HfZrO4 (Pc), Si on Hf's site next to Ta on Hf's site, polar orthorhombic phase, Hf and Zr in alternate (001) planes, charge 0, spin 1/2, about C1 symmetry, nucleus: O with 1 Ta at 2.10 Å, 2 Zr at 2.15 to 2.20 Å and 1 Hf at 2.26 Å, 2.1 Å from the atom with the most spin | r2SCAN on HSE06 geometries (remark: this charge is never the stable one; the sign means little, as η is near 1) | ¹⁷O NQCC 0.80 MHz
monoclinic hafnium dioxide (P2$_{1}$/c), S–Sn defect pair (S$_{\mathrm{O}}$–Sn$_{\mathrm{Hf}}$), charge -1, spin 1/2, on the O site with 3 Hf at a mean 2.08 Å, about C1 symmetry, nucleus: O with 3 Hf at 2.09 to 2.24 Å and 1 Sn at 2.13 Å, 2.13 Å from the atom with the most spin | r2SCAN on HSE06 geometries (remark: this charge is never the stable one) | ¹⁷O NQCC -2.06 MHz | ∫(ρ↑ − ρ↓) dV over the atom's Voronoi cell 0.066 electrons
alpha-Al2O3 (R-3c), interstitial Ni, charge +2, spin 1, about S6 symmetry, nucleus: O with 4 Al at 1.85 to 1.99 Å, 4.62 Å from the atom with the most spin, mean of 6 alike | r2SCAN on HSE06 geometries | ¹⁷O NQCC 2.30 MHz | ∫(ρ↑ − ρ↓) dV over the atom's Voronoi cell 0.003 electrons
monoclinic ZrO2 (P21/c), Cl on O's site next to Nb on Zr's site, charge 0, spin 1, on the O site with 3 Zr at a mean 2.09 Å, about C1 symmetry, nucleus: O with 2 Zr at 2.04 to 2.08 Å and 1 Nb at 2.16 Å, 2.16 Å from the atom with the most spin | r2SCAN on HSE06 geometries | ¹⁷O NQCC -1.85 MHz | ∫(ρ↑ − ρ↓) dV over the atom's Voronoi cell 0.057 electrons